DFT results

Formula	Symmetry	Case	Method	Result
Zr5Sn3C	P63/mcm	-	LDA	electronic density of states near the Fermi level (within about 0.4 eV) 0.564 states/eV per atom
MoReS3Te	Pm	neutral lithium interstitial defect (Li_{i}), 24-atom supercell	v2-sregTM	electronic density of states near the Fermi level (within about 0.4 eV) 0.406 states/eV per atom
V8Ga2C3N3	P-3m1	carbon-site boron (B_{C}) (site 1 of 2), dopant: B, 16.7%	r2SCAN	electronic density of states near the Fermi level (within about 0.4 eV) 0.606 states/eV per atom
Co3Ni8	C2/m	Zn substituting for Co (next to 4 Co and 8 Ni), 11.1% Zn	GAM	electronic density of states near the Fermi level (within about 0.4 eV) 1.279 states/eV per atom; degree of spin polarisation around EF -77.54 %; total spin magnetic moment of the cell 30.37 μB; maximum atom-resolved spin moment 1.923 μB
ZrTi5C6	C2/m	-	WC	electronic density of states near the Fermi level (within about 0.4 eV) 0.166 states/eV per atom
ZrTiTa2N4	Pmm2	titanium-site hafnium (Hf_{Ti}), 1-in-4 replacement	HSE06	electronic density of states near the Fermi level (within about 0.4 eV) 0.261 states/eV per atom
MgLaSi2	I4_1/amd	-	r2SCAN	electronic density of states near the Fermi level (within about 0.4 eV) 0.245 states/eV per atom
MgZrAl	P-62m	aluminum-site zinc (Zn_{Al}) (next to 2 Al, 3 Mg and 6 Zr), 1-in-9 replacement	GAM	electronic density of states near the Fermi level (within about 0.4 eV) 0.550 states/eV per atom
Sc4FeCoSi2Ge2	Cm	-	PBEsol	electronic density of states near the Fermi level (within about 0.4 eV) 0.659 states/eV per atom; modulus of rigidity (Hill average) 78.36 GPa; polycrystalline Young's modulus (Hill) 194.1 GPa; largest normal-mode wavenumber at the simulation cell's Brillouin-zone center 438.3 1/cm; ΔE_mix vs. C2/m Sc2FeSiGe and C2/m Sc2CoSiGe 0.134 meV per atom; Poisson's ratio (Voigt–Reuss–Hill average) 0.239
Pt3Ni5Ge3Si5	Cm	Ag substituting for Ni (next to 3 Ge, 3 Ni, 1 Pt and 3 Si), 1 in 10	HSE12	electronic density of states near the Fermi level (within about 0.4 eV) 0.235 states/eV per atom
CoCrAs2	Pmn2_1	(100) surface, film 5.2 angstroms in thickness	r2SCAN+rVV10	electronic density of states near the Fermi level (within about 0.4 eV) 0.503 states/eV per atom; degree of spin polarisation around EF 15.48 %; maximum atom-resolved spin moment 3.317 μB
Pt5Pd	P4/mmm	-	LDA (VWN)	electronic density of states near the Fermi level (within about 0.4 eV) 1.609 states/eV per atom